Compound	Functional	Electronic DOS in a window of about ±0.2 eV centered on the Fermi energy [states/eV per atom]
hexagonal titanium diboride	r2SCAN-L	0.140